[PBEsol] Ni3Cu2Al (space group P-3): average DOS within approximately ±0.4 eV of the Fermi level = 0.910 states/eV per atom
[r²SCAN+D3(BJ)] monoclinic Nb2W2S5Se3 (space group Pm, #6): average DOS within approximately ±0.4 eV of the Fermi level = 0.473 states/eV per atom
[PBEsol] tetragonal PdPtGe (space group P4/nmm, #129), neutral O interstitial, 24-atom cell: average DOS within approximately ±0.4 eV of the Fermi level = 0.224 states/eV per atom
[r²SCAN+rVV10] MoGeO4 (space group I41md), neutral Ge vacancy, 24-atom cell: average DOS within approximately ±0.4 eV of the Fermi level = 0.129 states/eV per atom, spin polarization near the Fermi level = 79.72 %, total spin moment ms of the cell = 4 Bohr magnetons, max. atomic spin moment ms = 1.158 Bohr magnetons
[PBEsol] hexagonal Ta2VCo3 (space group P63/mmc, #194): average DOS within approximately ±0.4 eV of the Fermi level = 1.154 states/eV per atom
[HSE06] cubic Rh3Bi2S2 (space group I213, #199), neutral interstitial Bi, 28-atom cell: average DOS within approximately ±0.4 eV of the Fermi level = 0.336 states/eV per atom
[PBEsol] orthorhombic ZrRhAs (space group Pnma, #62), substitutional Cu impurity at the Rh site, 12.5% Cu: average DOS within approximately ±0.4 eV of the Fermi level = 0.396 states/eV per atom
[r2SCAN] MgVRuCo (space group F-43m), neutral Ru-on-Mg antisite, 32-atom cell: average DOS within approximately ±0.4 eV of the Fermi level = 0.474 states/eV per atom, spin polarization near the Fermi level = 33.67 %, total spin moment ms of the cell = 5.714 Bohr magnetons, max. atomic spin moment ms = 1.382 Bohr magnetons
[vdW-DF3-opt1] hexagonal Nb2GaN (space group P63/mmc, #194), neutral Ar interstitial, 32-atom cell: average DOS within approximately ±0.4 eV of the Fermi level = 0.483 states/eV per atom
[HSEsol] Nb3B2 (space group P4/mbm), N substituting for B, 1 in 12: average DOS within approximately ±0.4 eV of the Fermi level = 0.223 states/eV per atom
[HSE06] orthorhombic Sc2Ga5Al (space group Pbam, #55), neutral antisite Ga on the Al sublattice, 32-atom cell: average DOS within approximately ±0.4 eV of the Fermi level = 0.312 states/eV per atom
[r2SCAN] orthorhombic Fe2PdAl2B2 (space group Cmmm, #65): average DOS within approximately ±0.4 eV of the Fermi level = 0.316 states/eV per atom, spin polarization near the Fermi level = -1.65 %, max. atomic spin moment ms = 1.533 Bohr magnetons
[PBEsol] orthorhombic Zr2Ru2Ir3Rh (space group Fmmm, #69): average DOS within approximately ±0.4 eV of the Fermi level = 0.965 states/eV per atom, ZrRuIr2–ZrRuRh2 mixing energy (P4/mmm endmembers as reference) = 0.065 meV atom⁻¹
[r2SCAN] trigonal TaNbC2 (space group P-3m1, #164) (remark: doubtful): average DOS within approximately ±0.4 eV of the Fermi level = 0.371 states/eV per atom
[WC] β-Mn-type Mo3Al2C: average DOS within approximately ±0.4 eV of the Fermi level = 0.676 states/eV per atom
[SOGGA] trigonal VW3CN3 (space group P3m1, #156): average DOS within approximately ±0.4 eV of the Fermi level = 0.415 states/eV per atom